Simulation summary

Crystal  Space group  Functional  Magnetic polarization J [T]
CoCrCl6  C2  r2SCAN+U+rVV10  0.21